Calculated properties

We ran HISS + transition-state theory with a kT/h prefactor on an O vacancy near the interface of SiO2 on relaxed Si0.5Ge0.5(001) (0.1 Å into the Si0.5Ge0.5 from interface 1, total charge 0, reaction: Si-Si + H2 → Si-H + H-Si) (remark: one path at one site in one model; not checked against measurements) and found that its log10 k_−1 (k_−1 in s⁻¹, reverse step, ZPE-corrected) at 125 °C is -11.0 and its log10 k_−1 (k_−1 in s⁻¹, reverse step, ZPE-corrected) at 400 °C is -1.0.